First-principles data

Within r2SCAN meta-GGA, CoSi2 (Pnma) is found to have a density of 5.36 g/cm³, an energy above competing phases of 275 meV/atom, a cohesive energy of 4.81 eV/atom and a states at Fermi level of 0.55 per eV per atom. As measured, CoSi2 (Fm-3m) has a cohesive energy of 341.1 kcal/mol (latent heat of sublimation). As measured, CoSi2 (cubic, Fm-3m) has a density of 4.9 g/cm³ (298 K).
orthorhombic Sr₂FeInO₅ (Ima2, orthorhombic) was studied in r2SCAN meta-GGA, where its density equals 5.34 g/cm³, its energy above competing phases equals 28 meV/atom and its cohesive energy equals 5.15 eV/atom.
monoclinic Cr₂VO₆ (C2/m, monoclinic) was studied in r2SCAN+U, where its density equals 4.80 g/cm³, its energy above competing phases equals 38 meV/atom and its states at Fermi level equals 0.19 per eV per atom.
monoclinic MnAs₈Te (Pc, monoclinic) was studied in r2SCAN meta-GGA, where its density equals 5.06 g/cm³ and its cohesive energy equals 2.92 eV/atom.
monoclinic NaLi₃Ba (Cm, monoclinic) was studied in r2SCAN meta-GGA, where its density equals 1.77 g/cm³, its cohesive energy equals 1.54 eV/atom and its states at Fermi level equals 0.733 per eV per atom.
trigonal Co (P3̄m1, trigonal) was studied in GGA-PBE, where its density equals 8.98 g/cm³, its energy above competing phases equals 9 meV/atom, its cohesive energy equals 5.01 eV/atom and its states at Fermi level equals 1.06 per eV per atom. Experiment gives Co (P63/mmc) a cohesive energy of 101.6 kcal/mol. Experiment gives Co (α, hexagonal, P63/mmc) a density of 8.9 g/cm³.
Within r2SCAN meta-GGA, trigonal KScMo₂O₈ (P3̄m1, trigonal) is found to have a density of 3.22 g/cm³, an energy above competing phases of -12 meV/atom and a cohesive energy of 5.82 eV/atom. In experiments on it, the density is 3.22 g/cm³ (directly measured density).
Within r2SCAN+U, NiMn2Cl6 (P-1) is found to have a density of 3.25 g/cm³ and an energy above competing phases of 45 meV/atom.
tetragonal ZnInAlTe₄ (I4̄, tetragonal) was studied in r2SCAN+rVV10, where its density equals 5.30 g/cm³ and its cohesive energy equals 3.10 eV/atom.
Within r2SCAN meta-GGA, vacancy-ordered double perovskite Rb₂SnCl₆ is found to have a density of 3.17 g/cm³, an energy above competing phases of -143 meV/atom and a cohesive energy of 3.15 eV/atom.
rhombohedral Ag₂AlCrO₄ (R3̄m, rhombohedral) was studied in r2SCAN+U, where its density equals 6.49 g/cm³ and its energy above competing phases equals 7 meV/atom.
rhombohedral Ta₂VC₂ (R3̄m, rhombohedral) was studied in r2SCAN+rVV10, where its density equals 12.29 g/cm³, its energy above competing phases equals 64 meV/atom, its cohesive energy equals 8.05 eV/atom and its states at Fermi level equals 0.32 per eV per atom.
monoclinic Ca₃C₃S (Cm, monoclinic) was studied in r2SCAN meta-GGA, where its density equals 2.56 g/cm³, its energy above competing phases equals 79 meV/atom and its cohesive energy equals 5.40 eV/atom.
trigonal KBe₂F₅ (P31m, trigonal) was studied in r2SCAN+rVV10, where its density equals 2.66 g/cm³, its energy above competing phases equals 17 meV/atom and its cohesive energy equals 5.08 eV/atom.
Within r2SCAN+rVV10, PbSe (P63/mmc) is found to have a density of 8.18 g/cm³ and a cohesive energy of 3.52 eV/atom. Measurements on PbSe (Fm-3m) find a cohesive energy of 523 kJ/mol, or 2.71 eV per atom (heats of formation). Measurements on PbSe (cubic, Fm-3m) find a density of 8.15 g/cm³.
Within r2SCAN+rVV10, CrIBr2 (P1) is found to have a density of 4.79 g/cm³ and a cohesive energy of 2.96 eV/atom.
BaLa2Cu2O6 (I4/mmm) was studied in r2SCAN meta-GGA, where its density equals 6.88 g/cm³, its energy above competing phases equals 22 meV/atom and its cohesive energy equals 5.64 eV/atom.
Within r2SCAN+rVV10, orthorhombic Ag₅SbTe₄ (Cmc2₁, orthorhombic) is found to have a density of 7.25 g/cm³, an energy above competing phases of 36 meV/atom and a cohesive energy of 2.92 eV/atom.
Within GGA-PBE, L10 CuAu is found to have a density of 14.42 g/cm³, an energy above competing phases of -20 meV/atom, a cohesive energy of 3.34 eV/atom and a states at Fermi level of 0.30 per eV per atom. Experiment gives CuAu (tetra-auricupride, P4/mmm) a density of 15.03 g/cm³.
RbAgGe2S5 (P2221) was studied in r2SCAN meta-GGA, where its density equals 3.78 g/cm³, its energy above competing phases equals 40 meV/atom and its cohesive energy equals 3.49 eV/atom.
Within r2SCAN+rVV10, orthorhombic MoTcBr₇ (Amm2, orthorhombic) is found to have a density of 4.51 g/cm³ and a cohesive energy of 3.15 eV/atom.
hexagonal CaWN₂ (P6₃/mmc, hexagonal) was studied in r2SCAN meta-GGA, where its density equals 9.32 g/cm³ and its cohesive energy equals 6.00 eV/atom.
hexagonal NaBaSbO₃ (P6₃, hexagonal) was studied in GGA-PBE, where its density equals 4.46 g/cm³, its energy above competing phases equals 78 meV/atom and its cohesive energy equals 4.37 eV/atom.
Fe2GeO5 (C2/c) was studied in r2SCAN+U, where its density equals 5.44 g/cm³ and its energy above competing phases equals 20 meV/atom.